{"formula": "Ge2As2Te5", "sg": "P-3m1", "xc": "optB88-vdW", "calculated smallest direct gap [eV]": 0.413}
{"formula": "TiVS2Te2", "sg": "P-6m2, hexagonal", "case": "lattice parameters set to TiMoS2Te2 values", "xc": "DFT (LDA)", "density of states within about 0.2 eV of the Fermi level [states/eV per atom]": 1.008, "spin polarisation near the Fermi level [%]": 8.09, "largest spin moment on one atom [μB]": 0.576}
{"formula": "SrCa2Al", "sg": "P4/mmm, tetragonal", "xc": "DFT-HSE06", "elastic Debye temperature [K]": 254.5}
{"formula": "ZrTa2SiC2", "sg": "P63mc, hexagonal", "xc": "DFT-PBEsol", "volume [Å³ per atom]": 13.3}
{"formula": "MgRuO4", "sg": "Pnc2, orthorhombic", "xc": "DFT-HSE06", "remark": "doubtful: it relaxed to a cell whose proportions differ from the given one's by over 8%", "lowest optical phonon at the zone centre (negative if imaginary) [cm⁻¹]": 152.8}
{"formula": "La3SbBiAs", "sg": "C2/c, monoclinic", "case": "at 0.5 gigapascals", "xc": "DFT-r2SCAN", "calculated band gap [eV]": 0.00}
{"formula": "Sc2Hf2O7", "sg": "Fd-3m, cubic", "xc": "SevenNet-l3i5 (machine-learned potential)", "remark": "without LO-TO splitting", "top optical phonon [cm⁻¹]": 795}
{"formula": "FrCuS", "sg": "Cmcm, orthorhombic", "xc": "r²SCAN+rVV10", "energy of formation [eV per atom]": -0.89}
{"formula": "B5N2P2As", "sg": "I-4m2, tetragonal", "case": "uniaxial strain ε = -3% along [001]", "xc": "DFT-PBEsol", "remark": "without LO-TO splitting", "top optical phonon [cm⁻¹]": 928}
{"formula": "Zn2SnSiP4", "sg": "I-4, tetragonal", "xc": "DFT-PBEsol", "bulk modulus [GPa]": 82}
{"formula": "CaLaPS", "sg": "R3m, rhombohedral", "xc": "AM05", "volume [Å³ per atom]": 25.3}
{"formula": "Zr2CO", "sg": "P4/mmm, tetragonal", "xc": "DFT-PBEsol", "elastic constant C13 [GPa]": 88.28, "elastic constant C33 [GPa]": 545.0, "elastic constant C44 [GPa]": 106.2, "Poisson's ratio (Hill average)": 0.254, "longitudinal speed of sound in a polycrystal [km/s]": 7.692, "transverse speed of sound in a polycrystal [km/s]": 4.420}
{"formula": "Sc3Bi2Se", "sg": "Immm, orthorhombic", "xc": "MACE-MPA-0 (machine-learned potential)", "bulk modulus [GPa]": 62}
{"formula": "GaBr2I", "sg": "C2/m, monoclinic", "xc": "rVV10", "bulk modulus [GPa]": 15}
{"formula": "BaSrSe2O6", "sg": "R-3, rhombohedral", "xc": "DFT-HSE06", "volume [Å³ per atom]": 18.1}
{"formula": "W2IrNi", "sg": "P4/mmm, tetragonal", "xc": "DFT-PBEsol", "lowest optical phonon at the zone centre (negative if imaginary) [cm⁻¹]": 121.9, "resistivity from phonons at 300 K (in the basal plane) [μΩ cm]": 10.06, "resistivity from phonons at 300 K (along c) [μΩ cm]": 18.86, "electron-phonon coupling constant λ": 0.328, "electrons' mean free path at 300 K [nm]": 10.01}
{"formula": "Na2ZnGeSeS3", "sg": "Cm", "xc": "PET-OMAD-S (machine-learned potential)", "bulk modulus [GPa]": 38}
{"formula": "Pb2TiNbO6", "sg": "P4/mmm, tetragonal", "case": "under biaxial strain of -1% in the (001) plane", "xc": "DFT-r2SCAN", "density of states within about 0.2 eV of the Fermi level [states/eV per atom]": 0.235, "energy relative to the unstrained cell [meV/atom]": 3.061, "mean in-plane stress, positive in tension [GPa]": -3.926}
{"formula": "Ag2Au2Al", "sg": "C2/m, monoclinic", "xc": "DFT-PBEsol", "remark": "doubtful: the cell and its end members may not have kept one structure", "energy of mixing from Au4Al and Ag4Al in the I4/m structure [meV/atom]": -50.02}
{"formula": "Al5N2P3", "sg": "R3m, rhombohedral", "case": "-2.4% uniaxial deformation along [11-20], cell otherwise fixed", "xc": "DFT-HSE06", "calculated smallest direct gap [eV]": 0.398, "energy relative to the unstrained cell [meV/atom]": 5.759, "uniaxial stress, positive in tension [GPa]": -4.951}
{"formula": "MgTiAuPd", "sg": "F-43m, cubic", "xc": "DFT-PBEsol", "remark": "without LO-TO splitting", "top optical phonon [cm⁻¹]": 280}
{"formula": "PdAuAgSn2", "sg": "P3m1, trigonal", "xc": "PET-MAD-S 1.6 (machine-learned potential)", "elastic constant C11 [GPa]": 92.30, "elastic constant C12 [GPa]": 98.12, "elastic constant C13 [GPa]": 70.50, "elastic constant C33 [GPa]": 117.5, "elastic constant C44 [GPa]": 4.35}
{"formula": "Nb2MoCo", "sg": "P4/mmm", "xc": "r²SCAN+rVV10", "remark": "doubtful: it includes the strain energy of another functional's geometry", "energy of formation [eV per atom]": -0.10}
{"formula": "WNbMoAl", "sg": "P4mm", "xc": "MACE-MPA-0 (machine-learned potential)", "lowest optical phonon at the zone centre (negative if imaginary) [cm⁻¹]": 99.20}